Relaxed structures from a DFT study of MoCl5 adsorbed on hydroxylated monoclinic HfO2(001), with 7.6 bridging OH per nm²

They can include metastable forms and reference structures, such as a clean host or a free molecule. Learned potentials proposed many of the starting structures, and made any amorphous part.

A slab (Cl5H16Hf32MoO72, net moment 1 μB), relaxed in r2SCAN+rVV10 with the first 36 atoms held:
126
Lattice="10.179 0 0 0 10.3684 0 0 0 32" pbc="T T F"
H 3.292 1.962 5
H 8.381 1.962 5.001
H 3.289 7.146 5
H 8.379 7.145 5
O 3.831 1.323 5.473
O 8.92 1.323 5.473
O 3.829 6.508 5.472
O 8.919 6.507 5.472
H 0.565 0.193 5.641
H 5.654 0.192 5.641
H 0.564 5.377 5.64
H 5.653 5.374 5.643
O 4.339 3.885 5.775
O 9.429 3.885 5.775
O 4.34 9.069 5.774
O 9.429 9.069 5.774
O 1.188 0.791 6.1
O 6.277 0.791 6.099
O 1.187 5.975 6.099
O 6.276 5.973 6.1
Hf 2.993 4.966 6.691
Hf 8.083 4.966 6.691
Hf 2.994 10.15 6.691
Hf 8.083 10.15 6.691
Hf 5.069 2.405 6.925
Hf 10.159 2.406 6.925
Hf 5.069 7.59 6.924
Hf 10.158 7.59 6.924
O 1.733 3.438 7.218
O 6.823 3.437 7.218
O 1.733 8.621 7.218
O 6.823 8.621 7.218
O 3.591 1.225 8.029
O 8.681 1.225 8.029
O 3.591 6.409 8.028
O 8.681 6.409 8.028
O 4.036 3.884 8.316
O 9.119 3.886 8.327
O 4.035 9.068 8.306
O 9.121 9.069 8.308
O 0.819 1.644 8.823
O 5.914 1.632 8.816
O 0.814 6.825 8.836
O 5.915 6.812 8.819
Hf 2.458 2.777 9.206
Hf 7.546 2.773 9.209
Hf 2.463 7.955 9.197
Hf 7.551 7.953 9.2
Hf 4.695 0.222 9.646
Hf 9.789 0.221 9.645
Hf 4.709 5.4 9.655
Hf 9.795 5.402 9.669
O 1.294 9.441 9.935
O 6.388 4.248 9.974
O 1.299 4.26 9.956
O 6.367 9.419 9.956
O 3.132 1.334 10.593
O 8.221 1.332 10.594
O 3.139 6.511 10.597
O 8.216 6.519 10.626
O 3.63 3.851 10.893
O 8.708 3.854 10.922
O 3.615 9.03 10.866
O 8.702 9.036 10.864
O 0.374 0.922 11.499
O 5.473 0.941 11.483
O 0.368 6.095 11.534
O 5.486 6.119 11.504
Hf 2.067 4.947 11.848
Hf 2.051 10.133 11.807
Hf 7.141 10.148 11.803
Hf 7.148 4.953 11.855
Hf 4.294 2.398 12.272
Hf 9.399 2.39 12.284
Hf 4.259 7.558 12.253
Hf 9.363 7.586 12.264
O 0.876 3.502 12.619
O 5.967 3.523 12.648
O 0.82 8.724 12.613
O 5.896 8.749 12.672
O 2.729 1.276 13.156
O 7.811 1.274 13.162
O 2.703 6.474 13.168
O 7.771 6.463 13.263
O 3.149 9.121 13.421
O 8.225 9.129 13.412
O 3.19 3.949 13.483
O 8.302 3.938 13.553
O 5.078 1.623 14.168
O 10.141 1.677 14.209
O 5.013 6.876 14.16
O 10.061 6.94 14.194
Hf 1.716 2.726 14.524
Hf 6.759 2.727 14.524
Hf 1.656 7.955 14.536
Hf 6.688 7.971 14.483
Hf 3.757 0.182 14.778
Hf 8.846 0.201 14.779
Hf 8.912 5.433 14.848
Hf 3.724 5.437 14.904
O 5.417 4.126 15.3
O 0.417 4.277 15.266
O 5.565 9.546 15.373
O 0.456 9.564 15.371
O 2.448 1.279 15.709
O 7.6 1.369 15.736
O 2.242 6.462 15.662
O 7.287 6.361 15.841
H 0.97 4.753 15.916
O 7.995 8.94 15.914
H 1.084 10.137 15.852
O 2.786 3.86 16.038
O 2.928 8.998 15.961
H 6.16 10.031 15.968
O 7.88 3.994 16.196
H 5.439 4.034 16.275
H 3.422 8.393 16.528
H 8.537 8.41 16.515
H 3.199 3.295 16.695
H 8.376 3.322 16.686
Cl 9.614 6.425 17.219
Cl 4.796 6.46 17.156
Mo 7.217 5.598 17.607
Cl 5.728 3.863 18.325
Cl 7.06 7.335 19.043
Cl 8.551 4.342 19.073

A slab (Cl5H16Hf32MoO72, net moment 1 μB), relaxed in r2SCAN+rVV10 with the first 36 atoms held:
126
Lattice="10.179 0 0 0 10.3684 0 0 0 32" pbc="T T F"
H 3.292 1.962 5
H 8.381 1.962 5.001
H 3.289 7.146 5
H 8.379 7.145 5
O 3.831 1.323 5.473
O 8.92 1.323 5.473
O 3.829 6.508 5.472
O 8.919 6.507 5.472
H 0.565 0.193 5.641
H 5.654 0.192 5.641
H 0.564 5.377 5.64
H 5.653 5.374 5.643
O 4.339 3.885 5.775
O 9.429 3.885 5.775
O 4.34 9.069 5.774
O 9.429 9.069 5.774
O 1.188 0.791 6.1
O 6.277 0.791 6.099
O 1.187 5.975 6.099
O 6.276 5.973 6.1
Hf 2.993 4.966 6.691
Hf 8.083 4.966 6.691
Hf 2.994 10.15 6.691
Hf 8.083 10.15 6.691
Hf 5.069 2.405 6.925
Hf 10.159 2.406 6.925
Hf 5.069 7.59 6.924
Hf 10.158 7.59 6.924
O 1.733 3.438 7.218
O 6.823 3.437 7.218
O 1.733 8.621 7.218
O 6.823 8.621 7.218
O 3.591 1.225 8.029
O 8.681 1.225 8.029
O 3.591 6.409 8.028
O 8.681 6.409 8.028
O 4.038 3.888 8.315
O 9.123 3.891 8.315
O 4.035 9.069 8.304
O 9.124 9.068 8.3
O 5.906 1.642 8.824
O 0.812 1.655 8.839
O 0.804 6.838 8.847
O 5.91 6.82 8.836
Hf 2.462 2.779 9.206
Hf 7.548 2.778 9.201
Hf 7.559 7.95 9.201
Hf 2.463 7.954 9.195
Hf 4.691 0.221 9.644
Hf 9.792 0.21 9.641
Hf 4.709 5.397 9.662
Hf 9.792 5.398 9.67
O 1.312 4.283 9.93
O 6.378 9.432 9.93
O 1.307 9.452 9.926
O 6.39 4.259 9.968
O 3.124 1.325 10.595
O 8.22 1.325 10.576
O 3.132 6.512 10.6
O 8.204 6.509 10.651
O 8.711 9.007 10.843
O 3.63 3.841 10.883
O 8.71 3.844 10.876
O 3.617 9.022 10.863
O 0.341 0.872 11.529
O 5.463 0.918 11.491
O 5.457 6.095 11.547
O 0.348 6.057 11.559
Hf 2.069 4.943 11.833
Hf 2.044 10.127 11.81
Hf 7.159 10.155 11.763
Hf 7.152 4.952 11.856
Hf 4.291 2.385 12.273
Hf 9.405 2.415 12.255
Hf 4.242 7.569 12.255
Hf 9.358 7.563 12.298
O 0.936 3.434 12.547
O 5.983 3.481 12.615
O 0.84 8.663 12.594
O 5.909 8.731 12.624
O 7.822 1.291 13.127
O 2.711 1.277 13.158
O 2.706 6.463 13.173
O 7.73 6.466 13.335
O 8.239 9.15 13.35
O 8.322 3.988 13.446
O 3.142 9.129 13.416
O 3.207 3.954 13.47
O 5.025 1.662 14.195
O 10.089 1.769 14.23
O 4.969 6.946 14.245
O 10.027 6.953 14.263
Hf 6.668 8.025 14.433
Hf 1.7 2.729 14.514
Hf 6.793 2.687 14.478
Hf 1.639 7.941 14.543
Hf 8.867 0.191 14.723
Hf 3.73 0.185 14.791
Hf 3.738 5.409 14.854
Hf 8.863 5.383 14.91
O 0.509 4.436 15.115
O 5.535 4.249 15.218
O 0.516 9.625 15.284
O 5.571 9.599 15.337
H 1.128 5.133 15.481
H 6.224 10.283 15.648
O 2.331 1.22 15.691
O 7.444 1.152 15.666
O 2.22 6.392 15.658
O 8.121 8.842 15.736
H 1.147 10.282 15.671
O 8.089 3.696 15.859
O 2.954 8.944 15.939
O 2.914 3.788 15.956
O 7.136 6.423 16.025
H 5.701 4.248 16.179
H 3.435 8.381 16.556
H 7.973 8.842 16.694
H 8.118 3.441 16.786
H 2.731 3.75 16.897
Cl 9.38 6.021 17.461
Cl 4.511 6.424 17.503
Mo 6.875 6.317 17.83
Cl 6.391 4.028 18.215
Cl 6.694 8.589 18.335
Cl 7.607 6.188 20.022

A slab (Cl5H16Hf32MoO72, net moment 1 μB), relaxed in r2SCAN+rVV10 with the first 36 atoms held:
126
Lattice="10.179 0 0 0 10.3684 0 0 0 32" pbc="T T F"
H 3.292 1.962 5
H 8.381 1.962 5.001
H 3.289 7.146 5
H 8.379 7.145 5
O 3.831 1.323 5.473
O 8.92 1.323 5.473
O 3.829 6.508 5.472
O 8.919 6.507 5.472
H 0.565 0.193 5.641
H 5.654 0.192 5.641
H 0.564 5.377 5.64
H 5.653 5.374 5.643
O 4.339 3.885 5.775
O 9.429 3.885 5.775
O 4.34 9.069 5.774
O 9.429 9.069 5.774
O 1.188 0.791 6.1
O 6.277 0.791 6.099
O 1.187 5.975 6.099
O 6.276 5.973 6.1
Hf 2.993 4.966 6.691
Hf 8.083 4.966 6.691
Hf 2.994 10.15 6.691
Hf 8.083 10.15 6.691
Hf 5.069 2.405 6.925
Hf 10.159 2.406 6.925
Hf 5.069 7.59 6.924
Hf 10.158 7.59 6.924
O 1.733 3.438 7.218
O 6.823 3.437 7.218
O 1.733 8.621 7.218
O 6.823 8.621 7.218
O 3.591 1.225 8.029
O 8.681 1.225 8.029
O 3.591 6.409 8.028
O 8.681 6.409 8.028
O 4.034 3.885 8.306
O 9.124 3.886 8.306
O 4.038 9.072 8.31
O 9.123 9.071 8.321
O 0.811 1.644 8.839
O 5.903 1.65 8.836
O 0.817 6.83 8.826
O 5.902 6.835 8.841
Hf 2.464 2.769 9.197
Hf 7.556 2.77 9.2
Hf 2.46 7.96 9.199
Hf 7.549 7.962 9.209
Hf 4.695 5.398 9.649
Hf 9.789 5.404 9.645
Hf 4.711 0.214 9.653
Hf 9.792 0.216 9.668
O 1.296 4.259 9.933
O 6.383 4.252 9.94
O 1.303 9.45 9.945
O 6.416 9.474 9.935
O 3.138 1.325 10.598
O 8.211 1.332 10.629
O 3.13 6.519 10.591
O 8.216 6.514 10.597
O 3.613 3.838 10.861
O 8.708 3.844 10.859
O 3.635 9.029 10.872
O 8.719 9.033 10.908
O 0.362 0.902 11.54
O 5.46 0.888 11.543
O 0.368 6.096 11.505
O 5.433 6.056 11.525
Hf 2.052 4.947 11.805
Hf 7.146 4.96 11.799
Hf 2.066 10.129 11.834
Hf 7.153 10.125 11.849
Hf 4.261 2.379 12.255
Hf 9.362 2.401 12.266
Hf 4.296 7.587 12.251
Hf 9.396 7.574 12.279
O 6.053 8.572 12.511
O 0.827 3.531 12.612
O 5.93 3.522 12.638
O 0.885 8.668 12.601
O 2.696 1.29 13.168
O 2.734 6.457 13.155
O 7.81 6.451 13.172
O 7.771 1.275 13.267
O 3.155 3.947 13.415
O 8.235 3.95 13.409
O 3.195 9.139 13.441
O 8.318 9.125 13.539
O 4.967 1.776 14.203
O 10.058 1.766 14.207
O 5.027 6.908 14.232
O 10.135 6.87 14.213
Hf 1.659 2.775 14.541
Hf 6.696 2.788 14.479
Hf 1.728 7.893 14.509
Hf 6.765 7.896 14.497
Hf 8.932 0.24 14.846
Hf 3.755 5.373 14.779
Hf 8.858 5.375 14.784
Hf 3.705 0.257 14.866
O 5.585 9.567 14.972
O 0.47 9.48 15.247
O 5.601 4.417 15.325
H 6.152 10.297 15.291
O 0.474 4.388 15.376
O 2.212 1.265 15.668
O 2.39 6.414 15.699
O 7.592 6.53 15.735
O 7.241 1.104 15.81
H 1.111 5.007 15.796
H 1.038 10.04 15.818
O 8.014 3.719 15.901
O 2.969 3.796 15.947
H 6.204 4.961 15.864
O 2.926 8.985 15.945
O 7.899 9.143 16.172
H 3.46 3.195 16.519
H 8.521 3.198 16.538
H 8.363 8.444 16.658
H 3.273 8.573 16.74
Cl 4.755 1.17 17.178
Cl 9.552 1.16 17.24
Mo 7.151 0.292 17.626
Cl 5.723 8.89 18.181
Cl 7.001 2.045 19.044
Cl 8.48 9.442 19.119

A slab (Cl5H16Hf32MoO72, net moment 1 μB), relaxed in r2SCAN+rVV10 with the first 36 atoms held:
126
Lattice="10.179 0 0 0 10.3684 0 0 0 32" pbc="T T F"
H 3.292 1.962 5
H 8.381 1.962 5.001
H 3.289 7.146 5
H 8.379 7.145 5
O 3.831 1.323 5.473
O 8.92 1.323 5.473
O 3.829 6.508 5.472
O 8.919 6.507 5.472
H 0.565 0.193 5.641
H 5.654 0.192 5.641
H 0.564 5.377 5.64
H 5.653 5.374 5.643
O 4.339 3.885 5.775
O 9.429 3.885 5.775
O 4.34 9.069 5.774
O 9.429 9.069 5.774
O 1.188 0.791 6.1
O 6.277 0.791 6.099
O 1.187 5.975 6.099
O 6.276 5.973 6.1
Hf 2.993 4.966 6.691
Hf 8.083 4.966 6.691
Hf 2.994 10.15 6.691
Hf 8.083 10.15 6.691
Hf 5.069 2.405 6.925
Hf 10.159 2.406 6.925
Hf 5.069 7.59 6.924
Hf 10.158 7.59 6.924
O 1.733 3.438 7.218
O 6.823 3.437 7.218
O 1.733 8.621 7.218
O 6.823 8.621 7.218
O 3.591 1.225 8.029
O 8.681 1.225 8.029
O 3.591 6.409 8.028
O 8.681 6.409 8.028
O 4.032 3.884 8.301
O 9.128 3.884 8.296
O 4.034 9.078 8.315
O 9.132 9.074 8.306
O 0.818 1.639 8.838
O 0.818 6.828 8.825
O 5.885 1.67 8.863
O 5.89 6.854 8.854
Hf 2.468 2.766 9.201
Hf 7.561 2.765 9.194
Hf 2.458 7.966 9.2
Hf 7.552 7.968 9.203
Hf 4.7 5.391 9.639
Hf 9.784 5.4 9.636
Hf 4.705 0.212 9.673
Hf 9.801 0.21 9.665
O 1.292 4.248 9.932
O 6.409 4.281 9.898
O 6.421 9.502 9.903
O 1.307 9.452 9.964
O 8.215 1.318 10.625
O 3.13 6.515 10.581
O 8.215 6.503 10.579
O 3.111 1.331 10.659
O 3.616 3.825 10.847
O 8.715 3.817 10.841
O 3.624 9.032 10.876
O 8.727 9.022 10.855
O 5.408 6.005 11.54
O 0.371 6.094 11.489
O 5.413 0.837 11.593
O 0.371 0.907 11.551
Hf 7.146 4.943 11.772
Hf 2.064 4.969 11.772
Hf 7.161 10.126 11.832
Hf 2.07 10.14 11.866
Hf 4.313 7.588 12.237
Hf 9.407 7.592 12.248
Hf 4.248 2.378 12.294
Hf 9.335 2.372 12.274
O 6.095 8.508 12.423
O 5.949 3.442 12.546
O 0.806 3.552 12.641
O 0.922 8.655 12.593
O 2.723 6.47 13.136
O 7.845 6.455 13.12
O 7.779 1.284 13.236
O 2.632 1.27 13.369
O 3.138 3.964 13.368
O 8.237 3.952 13.361
O 8.338 9.181 13.416
O 3.237 9.155 13.454
O 10.125 6.896 14.196
O 4.999 6.958 14.208
O 4.905 1.824 14.253
O 10.059 1.75 14.263
Hf 6.823 7.849 14.42
Hf 6.704 2.78 14.471
Hf 1.571 2.867 14.472
Hf 1.711 7.899 14.504
Hf 3.781 5.398 14.721
Hf 8.864 5.352 14.738
O 5.636 9.605 14.791
Hf 3.835 0.185 14.894
Hf 8.823 0.2 14.911
O 5.63 4.468 15.184
O 0.481 9.487 15.226
H 6.237 10.321 15.174
O 0.535 4.479 15.346
H 6.281 5.146 15.535
O 7.431 6.311 15.639
O 7.106 1.102 15.685
H 1.185 5.165 15.658
O 2.391 6.401 15.688
O 8.163 3.624 15.755
O 3.049 3.729 15.783
O 8.068 8.837 15.782
O 2.989 8.958 15.946
H 0.954 9.933 15.951
Cl 1.984 1.304 16.486
H 3.082 3.547 16.725
H 7.983 3.544 16.707
H 7.882 8.675 16.722
H 3.217 8.569 16.795
O 4.833 0.732 16.865
Cl 8.882 0.646 17.701
Mo 6.325 0.801 17.726
Cl 6.253 8.761 17.982
Cl 6.413 3.136 18.051
Cl 6.001 0.746 19.985
